{"formula": "the reaction AlCl3* → AlCl2* + Cl* on Al/Cu-terminated θ-CuAl2(101)", "xc": "r²SCAN+rVV10//rev-vdW-DF2", "remark": "this method puts whole depositions too far uphill", "reaction energy at infinite separation of the adsorbed species [eV]": 0.01}